CH4(ads) → CH3(ads) + H(ads) on Mo(321) at a C precoverage of 5.4 nm⁻², 1.11 nm² cell
functional: RPBE//rev-vdW-DF2
remark: the layer has a lower arrangement that the search missed; the surface itself rearranges; counts from the reactant's rearranged layer; it binds differently on the clean surface
TS energy shift, covered minus clean surface, gas-referenced: -0.41 eV

RuO4(ads) → RuO3(ads) + O(ads) on Ru(0001) at a Si precoverage of 11.8 nm⁻², 1.02 nm² cell
functional: r2SCAN+rVV10//rev-vdW-DF2
remark: the same calculation in rev-vdW-DF2 missed its lab check on clean surfaces' barriers; the layer has a lower arrangement that the search missed; the barrier may be too high, as the path starts above the reactants' lowest state; the saddle has no imaginary mode on a rigid slab; the surface itself rearranges; the layer rearranges into a lower form than its reference; the clean surface's value is doubtful
TS energy shift, covered minus clean surface, gas-referenced: -4.42 eV